a-GaZnO (Ga:Zn = 1:2), O atom (neighbours Ga at 1.87 Å (which has 4 O), Zn at 1.97 Å (4 O), Zn at 2.00 Å (4 O), Zn at 2.17 Å (4 O)), quenched structure 1, no defects, broadening of 1 eV, energy axis shifted so the ZnO peak matches experiment; LAK with a full core hole on r2SCAN geometries (remark: such values missed their lab check; a learned potential made the glass); O K-edge XANES onset energy at σ = 0.25 Mb: 532.43 eV; center of mass of the O K-edge XAS spectrum between 528 and 548 eV: 538.57 eV; photon energy of the 1st of 3 absorption maxima at the oxygen K edge: 534.1 eV; energy position of oxygen K-edge XANES peak 2 of 3: 538.6 eV; E_peak (O K-edge absorption, peak 3 of 3): 543.3 eV
amorphous Ga-Zn oxide (Ga:Zn = 1:1), O atom (neighbours Ga at 1.81 Å (which has 4 O), Zn at 1.89 Å (4 O), Ga at 1.90 Å (3 O); 2.96 Å from the defect) at an O vacancy (charge 0; the missing O was bonded to 1 Ga and 2 Zn; nearest metals Ga at 1.5 Å, Zn at 1.8 Å, Zn at 2.1 Å, Ga at 2.8 Å and Ga at 3.3 Å), 1 eV broadening, energy scale calibrated to ZnO's measured peak; LAK with a full core hole on r2SCAN geometries (remark: such values missed their lab check; a learned potential made the glass); O K-edge XANES onset energy at σ = 0.25 Mb: 532.12 eV; center of mass of the O K-edge XAS spectrum between 528 and 548 eV: 538.80 eV; photon energy of the 1st of 3 absorption maxima at the oxygen K edge: 535.4 eV; energy position of oxygen K-edge XANES peak 2 of 3: 539.2 eV; E_peak (O K-edge absorption, peak 3 of 3): 546.3 eV
interstitial Si near the interface of Si4O5N2 on Si(001), 1.6 Å into the Si from interface 1, bonded to 1 N + 1 O + 1 Si at charge +2, bonded to 2 Si at charge -1; DFT-r2SCAN (remark: one site in one model; one charge is only metastable; the defect moves or rebonds away from this site; its depth differs with its charge; the same calculation in HSE06 missed its lab check); energy of the +2/0 charge transition level above the valence-band maximum of silicon: -0.39 eV; energy of the 0/-1 charge transition level above the valence-band maximum of silicon: 1.63 eV
monoclinic ZrO2 [P21/c], hafnium-hydrogen pair (Hf_Zr–H_i), net charge +1 e; DFT-r2SCAN (remark: such values missed their lab check, which had only other elements); Zr 3d initial-state CLS (binding-energy scale, perfect-crystal reference) of one atom at a distance of 2.9 Å from the defect centre: 0.28 eV; initial-state ΔE_B(Zr 3d), defective minus perfect crystal, for a single atom 3.3 Å from the defect centre (lower signed value of 2 site types there): 0.17 eV; initial-state Zr 3d core-level binding energy shift relative to the pristine crystal for an atom 3.3 Å from the defect center (higher value of 2 inequivalent site types at that distance): 0.35 eV
Rh(111) (clean surface), ordered monolayer of the carboxylic acid C12H25NO2 (R-COOH → RCOO* + ½ H2, R = 11-aminoundecyl), 1-molecule cell, 5.36 molecules/nm²; rev-vdW-DF2 (remark: this kind of calculation missed its lab check); monolayer height, measured from the uncoated surface's highest atom to the molecules' highest atom with H omitted: 17.9 Å
Ta2N [P-3m1], unsupported (10-10) film with a thickness of 1.24 nm, made, 14 atomic planes thick, tantalum outermost on each side, initially 0.89 Å from the tantalum plane beneath; RPBE on rescaled r2SCAN geometries (remark: this method missed its lab check on elements' work functions); WF: 4.09 eV
Ge(001)-2x1:H, reaction SnCl2(g) + H* → SnHCl2* (insertion in a surface bond) at a surface Ge atom, surface cell area 2.56 nm²; HSE06-D3(BJ)//r2SCAN+rVV10 with a ωB97M-V cluster correction (remark: not checked against measurements); E_ads before reaction (negative = bound): -0.81 eV; reaction energy relative to the separated reactants: -0.74 eV
B1 PbSe, zirconium substitutional on lead; r2SCAN+rVV10; net atomic charge of Zr from Bader analysis, defect charge state +2: 2.04 e